First-principles data

## Mg2 Pb1 S3 (P-3m1, No. 164), (11-20) facet, film thickness 7.6 Å
HLE17 results
ionization energy: 6.19 eV

## beta-tellurium(VI) oxide, (10-10) facet, film thickness 7.2 Å
r2SCAN meta-GGA results
ionization energy: 8.54 eV

## Fe2Nb2O7 (C2/m), (010) surface, 8.1 Å film
r2SCAN meta-GGA results
ionization energy: 4.85 eV

## Ga1 In1 Sb2 (Pmc2<sub>1</sub>, No. 26), (110) facet, film thickness 11.6 Å
rev-vdW-DF2 results
ionization energy: 4.58 eV